[ωB97M-V/SMD//B3LYP-D4] cleavage of the Si–H bond in the Si(SiH3)3–H cluster model of silicon by F⁻ in aqueous solution, 6 additional explicit H₂O, etchant at 1 mol L⁻¹, associative reaction path (remark: this method missed its lab check): Gibbs free energy barrier at 25 °C (largest rise from the reactants or any preceding minimum) = 117.4 kJ mol⁻¹, decadic logarithm of the Eyring–Polanyi rate per bond in s⁻¹ at 25 °C with etchant at 1 mol dm⁻³ = -7.8, common logarithm of the per-bond second-order rate constant k_2 in L mol⁻¹ s⁻¹ (Eyring theory, 25 °C, infinite dilution) = -7.8
[rev-vdW-DF2] bare hexagonal La2O3(0001), ordered monolayer of the phosphonic acid C10H6F17O3P (R-PO(OH)2 → RPO3H* + H*, R = 1H,1H,2H,2H-perfluorodecyl, H* on a surface anion), 3.74 molecules per nm², 2 per cell (remark: this kind of calculation missed its lab check; protons moved, so the layer isn't quite the equation's product; includes a rearrangement of the surface): ML thickness (top atom of uncoated substrate to top atom of film, leaving out H) = 16.1 Å
[harmonic transition-state theory on rev-vdW-DF2] Al(CH3)3* → Al(CH3)2* + CH3* on the (111) face of Al3Sc, Al/Sc-terminated, with 8.6 Cl nm⁻² preadsorbed, 1.16 nm² of surface per periodic cell (remark: this method missed its lab check on clean surfaces' barriers; the layer rearranges into a higher form than its reference, and a lower one may exist): common logarithm of the rate constant of the back reaction in s⁻¹ per site, at 300 °C and unit coverages = -1.6
[HSE06] cubic Y2O3 in Ia-3, Bi on Y's site, charge -1, spin 1/2, on the Y site with 6 O at a mean 2.28 Å, about C3 symmetry, nucleus: O with 3 Y at 2.20 to 2.30 Å and 1 Bi at 2.37 Å, 2.37 Å from the atom with the most spin, mean of 3 alike (remark: this charge is never the stable one): p-projected spin magnetization within the atom's PAW sphere = 0.030 electrons
[r2SCAN with HSE06 band edges] trigonal YOF, argon in an interstitial position (Ar_i) (remark: a lower state may be missing; the carriers may be the host's own; a charge may not be stable; the host's gap may be too narrow): (0/−2) level relative to the valence band maximum = 6.40 eV, (0/−2) level's depth below the conduction band minimum = 0.24 eV
[r2SCAN] amorphous In-Ga-Zn oxide (In:Ga:Zn = 1:1:2), Zn atom (bonded to 4 O; 3.24 Å from the defect) at an O vacancy with one H 2.1 Å away (charge -1; as H on metal; the missing O was bonded to 2 Ga and 1 Zn; the metals nearest to the vacant site are Ga at 1.4 Å, Ga at 1.4 Å, Zn at 2.1 Å, In at 3.1 Å and Zn at 3.1 Å) (remark: not checked against measurements; a learned potential made the glass; metals trap two of the electrons, and in HSE06 such forms are almost never as stable as charge +1; without the cell's charged background, about 0.2 eV higher per unit of positive charge; with the core hole its sign may differ): initial-state Zn 1s core-level shift (CLS) from the mean Zn binding energy in the defect-free film = -0.30 eV, initial-state Zn 1s core-level shift (CLS) from the same atom's binding energy in the pristine structure = 0.15 eV
[HSE06] BN in F-43m, hydrogen–magnesium defect pair (H_i–Mg_B), charge +1, spin 1/2, about Cs symmetry, nucleus: Mg with 4 N at 1.83 to 1.86 Å, part of the defect, 1.86 Å from the atom with the most spin (remark: probably depends on the cell's size; the isotropic part lacks core polarization): isotropic hyperfine constant a(²⁵Mg) = 9.63 MHz, anisotropic ²⁵Mg hyperfine coupling constant b (A∥ = a + 2b) = -2.97 MHz
[PBEsol ΔSCF on r2SCAN+rVV10 geometries] bare amorphous Al2O3, C atom (in C2H3O2; bonded to 2 O and C) of reacted acetic acid (split into C2H3O2 (on Al) and H (on O)), coverage 0.90 per nm² (remark: one small patch, and a learned potential made the glass; other products may be lower; less sure, as electrons probably drifted into a level that the hole pulls down): C 1s core ionization energy (relative to the vacuum level of the surface with no adsorbate, calibrated using one experimental peak) = 294.39 eV
[r2SCAN+rVV10] O adsorbed on clean Ir(100), coverage 0.9 nm⁻², reaction H2O(g) → O(surface) + H2(g), simulation cell with a 1.18 nm² cross-section parallel to the surface (remark: this method missed its lab check): coverage-averaged reaction energy, 0 → this coverage = 0.35 eV
[HSE06 (partly with r2SCAN force constants) + T-matrix and Boltzmann transport] ZnInGaO4 in R3m, lead-for-indium substitution (Pb_In), ordered model, q = +1, n_def = 1×10²⁰ cm⁻³, without phonon-carrier scattering (remark: the same calculation in r2SCAN missed its lab check on dopants that give free carriers; the real, disordered material conducts heat much less well): mean rate of pure mass-difference scattering of phonons by defects at 0.5 THz = 0.010 ns⁻¹, mean rate of pure mass-difference scattering of phonons by defects at 1 THz = 0.18 ns⁻¹, mean rate of pure mass-difference scattering of phonons by defects at 1.5 THz = 1.3 ns⁻¹, mean rate of pure mass-difference scattering of phonons by defects at 2 THz = 13 ns⁻¹, mean rate of pure mass-difference scattering of phonons by defects at 3 THz = 20 ns⁻¹, mean rate of pure mass-difference scattering of phonons by defects at 4 THz = 36 ns⁻¹
[r2SCAN with half a core hole] amorphous In-Ga-Zn oxide (In:Ga:Zn = 1:4:1), O atom (neighbours Ga at 1.93 Å (which has 4 O), Ga at 1.94 Å (4 O), In at 2.33 Å (5 O), In at 2.41 Å (5 O); 2.8 Å from the defect) at an O vacancy (charge +2; the missing O was bonded to 3 Ga; nearest metals Ga at 1.7 Å, Ga at 2.3 Å, Ga at 2.3 Å, Ga at 3.4 Å and Ga at 3.6 Å), 1 eV broadening, energy scale calibrated to ZnO's measured peak (remark: such values missed their lab check; a learned potential made the glass): O K-edge absorption threshold (taken at a cross-section of 0.25 Mb) = 532.31 eV, O K-edge XAS intensity-weighted average energy (IWAE, 528–548 eV) = 538.52 eV, O K-edge XANES peak energy (peak 1 of 3) = 534.6 eV, O K-edge XAS peak position (peak 2 of 3) = 538.8 eV, O K-edge photoabsorption peak location (no. 3 of 3) = 545.3 eV
[ωB97X-D3(BJ)] gaseous TaH2(SiHF2)Cp2: dipole moment μ = 5.50 D
[DD-r2SCAN] hafnon (HfSiO4), vacancy–titanium defect pair (V_O–Ti_Hf), energetically preferred configuration in each charge state (remark: the supercell may bias an open shell's anisotropy; not checked against measurements): lowest principal elastic dipole moment at charge +1 and E_F = E_v (positive sign: defect expands the lattice) = -9.4 eV, intermediate principal value of the force dipole tensor (elastic dipole, positive for dilation of the crystal) in the +1 charge state, E_F at the valence band top = 0.0 eV, maximum eigenvalue of the elastic dipole tensor P_ij for q = +1 and E_F = E_VBM (positive = expansive) = 8.4 eV
[RPBE//r2SCAN+rVV10] clean 4H-SiC(11-20) after uptake of 0.9 HF/nm², removal of one surface atom as SiF(g), simulation cell with a 1.07 nm² cross-section parallel to the surface (remark: not checked against measurements; an upper bound): energy cost of removal at the easiest site found, with any ligands abstracted from the surface = 7.63 eV
[PBE0-D3(BJ)/SMD//B3LYP-D4 with no outer waters] aqueous conversion of [Fe(CH2N5)2(H2O)4] (octahedral, quintet, ligand bound by 2 ring N) to [Fe(CH2N5)(CH3N5)(OH)(H2O)3] (octahedral, quintet, ligand bound by 2 ring N, protonated at ring N), balanced by liquid water; ligand, in any protonation state: 5-aminotetrazolate (remark: not checked against measurements): standard Gibbs free energy change at 25 °C = 19.6 kJ mol⁻¹
[r2SCAN with half a core hole] amorphous indium gallium zinc oxide with an atomic ratio of In:Ga:Zn = 3:1:1, O atom (neighbours Zn at 2.12 Å (which has 5 O), In at 2.12 Å (6 O), In at 2.13 Å (6 O), Zn at 2.14 Å (6 O)), sample 8, generated by quenching, no defect introduced, smeared by 1 eV, energy axis anchored to the peak position measured for ZnO (remark: such values missed their lab check; a learned potential made the glass): O K-edge absorption threshold (taken at a cross-section of 0.25 Mb) = 531.13 eV, O K-edge XAS intensity-weighted average energy (IWAE, 528–548 eV) = 538.63 eV, O K-edge XANES peak energy (peak 1 of 2) = 533.1 eV, O K-edge XAS peak position (peak 2 of 2) = 539.5 eV